First-principles data

initially bare Mo(100), after adsorbing 10.1 Br per nm², 0.79 nm² cell by r2SCAN+rVV10 (remark: from a provisional projection; r2SCAN+rVV10's magnetism here may be an artefact) -> ICOHP(Br-Mo), mean for added Br bonded to 2 Mo -2.47 eV, mean Br-Mo bond order (ICOBI) for added Br bonded to 2 Mo 0.41